Calculated properties

When Mg4SnZnO6 in P-3m1 is calculated with r2SCAN, the strong-absorption edge at α = 10 × 10⁴ cm⁻¹ is 1.021 eV, the 589 nm reflectivity is 9.307 %, the 589 nm refractive index is 1.706, the k at 589 nm is 0.449, the 193 nm refractive index is 2.062 and the k at 193 nm is 0.591.